Simulation summary

## Mg2Ge3As2Te in P-4m2
r2SCAN+rVV10 results
net magnetic moment: 0.0 μB/atom

## Pr3Tb3Al2Br6 in Fmmm
r2SCAN+rVV10 results
remark: 4f moments left out
net magnetic moment: 0.0 μB/atom